formula; space group; system; method; N(E) within ~0.4 eV of EF [states/eV per atom]
CaRuBN; P4/nmm; P substituting for N, 1 in 8; SCAN+rVV10; 0.342
SrMgTiPt2; I-4m2, no. 119; Ca incorporated on the Mg sublattice, site fraction 1/5; r2SCAN+D3(BJ)-ATM; 0.813